Computed values

compound, symmetry, theory, average electron effective mass [m₀]
lithium indium ditelluride, P3m1, DFT (PBEsol), 0.34
Ba4PoTe3, Pm-3m, DFT (r2SCAN), 0.38